molybdenum at the Σ5 [001](210) symmetrical tilt grain boundary in fcc rhodium, with 1.24 solute atoms per square nanometre
functional: r²SCAN
remark: this method missed its lab check
lowest segregation energy E$_{seg}$,min with respect to the most stable solute site in bulk Rh (negative if bound): -0.07 eV